Computed values

## orthorhombic TiSi(110) with a hexagonal Hf3Al3C5(0001) overlayer
r²SCAN+rVV10 results
separation work: 2.39 J m-2
shortest nearest-neighbor distance across the interface: 2.28 Å
ΔΦ (Hf3Al3C5 relative to TiSi): -1.33 eV

## F-43m ScNiSb(100) on P4/nmm Bi2OS2(001)
r²SCAN+rVV10 with HSE06 band edges results
valence band offset of ScNiSb with respect to Bi2OS2: 1.28 eV
conduction band offset of ScNiSb with respect to Bi2OS2: 0.704 eV

## F-43m CuBr(110) on F-43m InP(110)
r²SCAN+rVV10 with HSE06 band edges results
valence band offset of CuBr with respect to InP: -0.0475 eV
conduction band offset of CuBr with respect to InP: 0.758 eV

## half-Heusler TmNiSb(100) with a β-Mo2N(001) overlayer, lattice match 3
r²SCAN+rVV10 results
shortest nearest-neighbor distance across the interface: 2.34 Å
interfacial dipole: 0.0303 eV

## Zn4Se3S (R3m)
derived from HSE06 and from an estimate of the branch point (r²SCAN) results
shifted charge neutrality level (CNL) above the VBM: 1.507 eV

## P42/mnm MoO2(100) on Pn-3m SiC2N4(100), fit 4
r²SCAN+rVV10 results
shortest nearest-neighbor distance across the interface: 1.63 Å

## CdBr2 on WSeS
r²SCAN+rVV10 with HSE06 band edges results
remark: this method failed a lab check: barrier for holes
valence band offset of WSeS with respect to CdBr2: 1.99 eV

## vertical GaSe/HfS3 heterostructure of monolayers
r²SCAN+rVV10 with HSE06 band edges results
remark: this method failed a lab check: barrier for holes
valence band offset of HfS3 with respect to GaSe: -0.218 eV

## Ccce AuSn4(010) on P213 FeSi(100)
r²SCAN+rVV10 with HSE06 band edges results
remark: this method failed a lab check: a barrier's change between two metals on one substrate
electron barrier height: 0.782 eV
hole barrier height: 0.674 eV

## hexagonal AlN(11-20)/tetragonal BaSe3(001) interface
r²SCAN+rVV10 with HSE06 band edges results
valence band offset of AlN with respect to BaSe3: -1.40 eV
conduction band offset of AlN with respect to BaSe3: 2.39 eV

## tetragonal CuBSe2(101)/cubic CeO2(110) interface
r²SCAN+rVV10 with HSE06 band edges results
valence band offset of CuBSe2 with respect to CeO2: 2.14 eV
conduction band offset of CuBSe2 with respect to CeO2: 1.01 eV

## trigonal Ge2Sb2Te5(0001) with a hexagonal WSe2(0001) overlayer
r²SCAN+rVV10 results
separation work: 0.285 J m-2
shortest nearest-neighbor distance across the interface: 3.66 Å
interfacial dipole: -0.00769 eV